gas-phase reaction GeCl3(OSiMe3) → GeCl3 + OSiMe3 | PBE0-D3(BJ) | interatomic distance from germanium to the oxygen atom of the leaving ligand in the reactant: 1.716 Å | overall Wiberg-Mayer bond order between the leaving ligand and the rest of the complex: 0.84 | compliance-based force constant of the bond that breaks: 467 N/m | total Bader charge of the departing ligand in the reactant complex: -0.58 e | electronic bond dissociation energy without fragment relaxation: 423 kJ mol⁻¹
CF2 on GaN(0001) where each top Ga atom carries either NH2 (three in four) or NH3 (one in four), associative (non-dissociative) adsorption at 0.95 nm⁻² | HSE06-D3//r2SCAN+rVV10 (remark: not checked against measurements; the slab has an unscreened polarization field; at best metastable, as a reacted form is lower in r2SCAN+rVV10) | adsorption energy (negative if bound): -0.70 eV
Si-I, platinum substitutional (Pt_Si), defect charge +1, spin moment 1 μB, 1×10²⁰ defects per cm³, phonon-electron scattering not included | HSE06 (partly with r2SCAN force constants) + T-matrix and Boltzmann transport (remark: the same calculation in r2SCAN missed its lab check on dopants that give free carriers; leaves out scattering by the defect's spin or reorientation; rough, as its electronic state depends on the k-points) | lattice thermal conductivity at 300 K with defect scattering from the mass difference only: 61.5 W/m·K | lattice thermal conductivity at 300 K with defect scattering from force-constant changes only: 56.5 W/m·K
P-4m2 phase of Si3Ge with antimony substituted for 3.12% of its germanium atoms (3.8×10²⁰ dopants per cm³), chemically ordered alloy, periodic neutral impurities, r2SCAN lattice of the undoped host, spin-orbit coupling neglected | HSE06 on r2SCAN geometries (remark: not checked against measurements; the sampled k-points may miss some valleys) | electron Fermi energy referenced to the conduction band edge: 0.312 eV
As-for-Si substitution at the fluorite CoSi2 Σ3 (112)[1-10] STGB, 1 solute atom per 1.04 nm² | PBEsol (remark: not checked against measurements; the fracture surfaces are metastable) | Δ(2γ_int) per solute atom in the Rice-Wang model, solute in the as-cleaved position (negative = embrittling): -0.85 eV
molybdenum (111) surface with adsorbed (CH3)3CN, supercell area of 1.55 nm² | RPBE//rev-vdW-DF2 (remark: not checked against measurements) | average formation energy per adsorbate at a coverage of 4.5 nm⁻², relative to gas-phase CH4, NH3 and H2: 4.50 eV
Si dangling bond (backed by two Ge and one Si) with Al in place of the Si near the interface of HfO2/SiO2 on Si0.75Ge0.25(001) strained to Si, 0.6 Å into Si0.75Ge0.25 from interface 4, the lower-side (001) Si0.75Ge0.25–SiO2 interface | r2SCAN (remark: one site in one model; not checked against measurements) | passivation reaction energy (negative if exothermic) exchanging atoms with fcc Al and Si (Fermi level at mid-gap of Si0.75Ge0.25): -0.10 eV
the reaction AlHCl* → AlH* + Cl* on Al-terminated θ-CuAl2(001) | RPBE//rev-vdW-DF2 | ETS − EIS, with the adsorbed reactant as initial state: 0.55 eV
interstitial Cl in non-crystalline In-Zn oxide of metal ratio In:Zn = 2:1, at a site where it rests at charge -1 as a chloride ion, with Cl bonded to Zn at 2.38 Å, Zn at 2.39 Å, In at 2.67 Å, Fermi level at the conduction band minimum, against ½Cl2 | HSE06 (relaxed in HSE06) (remark: a learned potential made the glass; not checked against measurements; one site in one model; includes a lasting rearrangement of the glass) | E_f (q = -1): -0.06 eV
the reaction cyclo[C(CHCH3)CHCH(O)CHCH]* + O* → cyclo[C(CCH3)CHCH(O)CHCH]* + OH* on Ru(10-11) | rev-vdW-DF2 (remark: this method missed its lab check; a lower path, on which other bonds change too, may exist) | ETS − EIS, with the reactants adsorbed separately as the initial state: 1.40 eV
NbP (I41md), self-supporting film (orientation (100), thickness 1.17 nm), 7-layer slab | PBEsol on rescaled r2SCAN geometries (remark: not checked against measurements) | per-atom excess energy E_exc vs. bulk (0 K): 0.497 eV per atom | effective surface energy γ_eff at 0 K (excess energy per nominal area): 2.95 J/m^2
a-In–Ga–Zn–O with cation ratio In:Ga:Zn = 1:3:6, O atom (bonded to 1 Ga and 3 Zn; 2.61 Å from the defect) at interstitial H (charge -1; as H on metal; nearest metals Zn at 1.6 Å, Zn at 1.7 Å, Ga at 2.3 Å, Zn at 2.8 Å and In at 3.1 Å) | LAK on r2SCAN geometries (remark: such values missed their lab check; a learned potential made the glass; usually not the lowest form at this charge) | oxygen-17 quadrupolar coupling C_Q: 2.88 MHz
conversion of Mo(NH)I2* and H* to Mo(NH)I* and HI* on the mixed Mo–N termination of β-Mo2N(001) | optB88-vdW//rev-vdW-DF2 (remark: this method puts whole depositions too far uphill; the program warned about an electronic state) | reaction energy with each species adsorbed separately: 1.82 eV
an O vacancy near the interface of amorphous HfO2 on amorphous In2O3, 6.5 Å into the amorphous In2O3 from interface 1, at a site bonded to 4 In | HSE06 (remark: one site in one model; one charge is only metastable; the glass itself may hold the carrier; a charge may be bound only by the small cell; this method missed its lab check; includes rebonding) | vertical defect level above the valence band edge of amorphous In2O3, charge state 0 to +1: 1.78 eV | E_rel (q: 0 → +1, after the vertical transition): 0.69 eV | mass-weighted displacement ΔQ between charge states +1 and 0: 11.2 amu^½ Å
reaction Rh(cod)Cp(g) + 29 N2O(g) → Rh(s) + 13 CO2(g) + 11/2 H2(g) + 29 N2(g) + 3 H2O(g), cod: 1,5-cyclooctadiene | ωB97M-V with measured sublimation enthalpies (remark: this method missed its lab check) | ΔH(298 K) of reaction: -88.51 eV
Pb(C2H4O7P2)(H2O)²⁻ ion in water solution, pyramidal, with the ion at the apex, singlet, ligand bound by 3 phosphoryl O, protonated at alcohol O; ligand, in any protonation state: 1-hydroxyethane-1,1-diphosphonate | ωB97M-V/SMD//B3LYP-D4 with 12 explicit outer waters | summed IAO partial charge of the outer waters: -0.67 e